First-principles data

ScTaO4 (I-4m2), +3% uniaxial strain along [100] | PET-OMat-S (machine-learned potential) | volume 14 Å³/atom
ordered InP$_{0.5}$Sb$_{0.5}$ (P3m1) | MACE-MPA-0 (machine-learned potential) | volume 31 Å³/atom
ordered Sr$_{0.75}$Ca$_{0.25}$Se (Cmmm), biaxial ε$_∥$ = -0.8%, (001) plane | PET-OMAD-S+D3(BJ) (machine-learned potential) | volume 27 Å³/atom
Zn2SSe (R3m) | DFT-PBE | volume 22 Å³/atom